At the r2SCAN+SOC level, the (100) SrZn2Ge2 surface (P4/nmm) (6.5 Å thick film) (remark: doubtful) shows a D(E) averaged from about 0.2 eV below to about 0.2 eV above E_F of 0.415 states/eV per atom.
At the r2SCAN+D3(BJ)-ATM level, the (10-11) La2Pd6Sn surface (P-3m1) (15.4 Å thick film) shows a D(E) averaged from about 0.2 eV below to about 0.2 eV above E_F of 0.540 states/eV per atom.
According to PBEsol, a (100) surface slab of BaSr8Ca4 (around 7 Å in thickness, indices relative to the ordered structure's axes, outermost Ca exchanged for Na) (remark: doubtful) has a D(E) averaged from about 0.2 eV below to about 0.2 eV above E_F of 1.058 states/eV per atom.
According to TASK, the (101) Co2ZnAl3 surface (P4/mmm) (10.9 Å thick film) has a D(E) averaged from about 0.2 eV below to about 0.2 eV above E_F of 0.321 states/eV per atom, a near-E_F spin polarization of 16.25 % and a maximum spin magnetic moment on a single atom of 1.452 μB.
At the rev-vdW-DF2 level, the (100) YRh2B2C surface (I4/mmm) (3.7 Å thick film) shows a D(E) averaged from about 0.2 eV below to about 0.2 eV above E_F of 0.407 states/eV per atom.
According to PBEsol, the (101) Ta5W4Mo surface (P4/mmm) (12.6 Å thick film) has a D(E) averaged from about 0.2 eV below to about 0.2 eV above E_F of 0.721 states/eV per atom.
According to r2SCAN, the (10-11) surface of Ta12Cr (R-3m) (13.8 Å film) has a D(E) averaged from about 0.2 eV below to about 0.2 eV above E_F of 0.928 states/eV per atom.
At the HISS level, the (11-20) Ag3Al surface (P-6m2) (4.3 Å thick film) (remark: doubtful) shows a D(E) averaged from about 0.2 eV below to about 0.2 eV above E_F of 0.455 states/eV per atom.
According to PBEsol, the (11-20) RhCu2Al3 surface (P-3m1) (6.3 Å thick film) has a D(E) averaged from about 0.2 eV below to about 0.2 eV above E_F of 0.391 states/eV per atom.
According to PBEsol, the (001) Pd2In surface (Pnma) (12.4 Å thick film) has a D(E) averaged from about 0.2 eV below to about 0.2 eV above E_F of 0.375 states/eV per atom.
At the optB88-vdW level, the (100) Nb8Mn surface (I4/mmm) (14.5 Å thick film) shows a D(E) averaged from about 0.2 eV below to about 0.2 eV above E_F of 1.049 states/eV per atom.
According to HSE12, a (110) surface slab of Fe4IrAl5 (t ≈ 8 Å, outermost Al atoms replaced with Ga) has a D(E) averaged from about 0.2 eV below to about 0.2 eV above E_F of 0.149 states/eV per atom, a near-E_F spin polarization of 43.55 % and a maximum spin magnetic moment on a single atom of 3.088 μB.
At the LDA level, chromium diarsenide (C2/m) shows a D(E) averaged from about 0.2 eV below to about 0.2 eV above E_F of 0.478 states/eV per atom.
At the PBEsol level, the (110) surface of SnPtGe (F-43m) (6.6 Å film) (remark: doubtful) shows a D(E) averaged from about 0.2 eV below to about 0.2 eV above E_F of 0.527 states/eV per atom.
According to r2SCAN+SOC, the (10-10) Sc6RuGa2 surface (P-62m) (6.6 Å thick film) has a D(E) averaged from about 0.2 eV below to about 0.2 eV above E_F of 1.267 states/eV per atom.
At the PBEsol level, the (010) Mn6Co5Ge surface (Cmmm) (6.0 Å thick film) shows a D(E) averaged from about 0.2 eV below to about 0.2 eV above E_F of 1.097 states/eV per atom, a near-E_F spin polarization of 2.82 % and a maximum spin magnetic moment on a single atom of 3.227 μB.
According to v2-sregTM, the (110) MgZrCo2 surface (Fm-3m) (8.6 Å thick film) has a D(E) averaged from about 0.2 eV below to about 0.2 eV above E_F of 0.722 states/eV per atom.
According to r2SCAN, the (10-11) surface of Mn3Ge (P63/mmc) (15.0 Å film) has a D(E) averaged from about 0.2 eV below to about 0.2 eV above E_F of 0.718 states/eV per atom, a near-E_F spin polarization of -32.48 % and a maximum spin magnetic moment on a single atom of 4.098 μB.
At the TASK level, the (101) Ga2Sn2Bi surface (I4/mmm) (7.5 Å thick film) (remark: doubtful) shows a D(E) averaged from about 0.2 eV below to about 0.2 eV above E_F of 0.347 states/eV per atom.
At the r2SCAN level, the (001) ZrCuSi surface (Pnma) (14.4 Å thick film) shows a D(E) averaged from about 0.2 eV below to about 0.2 eV above E_F of 0.580 states/eV per atom.
According to r2SCAN+rVV10, the (100) AuAsTe surface (C2/m) (5.9 Å thick film) (remark: doubtful) has a D(E) averaged from about 0.2 eV below to about 0.2 eV above E_F of 0.397 states/eV per atom.
At the r2SCAN+D3(BJ)-ATM level, Mg4Ag5Sn (P4/mmm) shows a D(E) averaged from about 0.2 eV below to about 0.2 eV above E_F of 0.258 states/eV per atom.
At the PBEsol level, the (100) AgIn8 surface (I4/mmm) (14.7 Å thick film) (remark: doubtful) shows a D(E) averaged from about 0.2 eV below to about 0.2 eV above E_F of 0.429 states/eV per atom.
According to HSE06, the (110) BaSr2Zn surface (P4mm) (11.4 Å thick film) (remark: doubtful) has a D(E) averaged from about 0.2 eV below to about 0.2 eV above E_F of 1.141 states/eV per atom.
According to r2SCAN, the (010) TiTaAl4 surface (Cmcm) (6.1 Å thick film) has a D(E) averaged from about 0.2 eV below to about 0.2 eV above E_F of 0.449 states/eV per atom.
According to HISS, the (100) surface of Ti2TaMo6 (C2/m) (7.7 Å film) has a D(E) averaged from about 0.2 eV below to about 0.2 eV above E_F of 0.699 states/eV per atom.
At the r2SCAN level, BaZnSn (P63/mmc) shows a D(E) averaged from about 0.2 eV below to about 0.2 eV above E_F of 0.190 states/eV per atom.
At the HSEsol level, a (100) film of Ta4N5 (about 14 Å thick) shows a D(E) averaged from about 0.2 eV below to about 0.2 eV above E_F of 0.218 states/eV per atom.
According to GAM, the (11-20) surface of SrMg2Zn2In2 (R-3m) (4.6 Å film) (remark: doubtful) has a D(E) averaged from about 0.2 eV below to about 0.2 eV above E_F of 0.645 states/eV per atom.
According to HSE06, the (100) surface of SrCuZnGe2 (P4/nmm) (4.3 Å film) (remark: doubtful) has a D(E) averaged from about 0.2 eV below to about 0.2 eV above E_F of 0.296 states/eV per atom.
According to LDA, InSnSb (P3m1) has a D(E) averaged from about 0.2 eV below to about 0.2 eV above E_F of 0.394 states/eV per atom and an avg. Fermi velocity v_F of 8.526 10⁵ m/s.
At the r2SCAN level, the (010) NbCo surface (Pnma) (4.0 Å thick film) shows a D(E) averaged from about 0.2 eV below to about 0.2 eV above E_F of 0.975 states/eV per atom.